Simulation summary

We ran r2SCAN meta-GGA on the (01-12) surface of Be [P63/mmc] (15.8 Å slab, cut between atomic planes 0.44 Å apart, reconstructed in a cell of 2.26 × 10.60 Å, for the Be atom 0.96 Å below the outermost atom) and found that its closest Be–Be separation is 2.187 angstrom.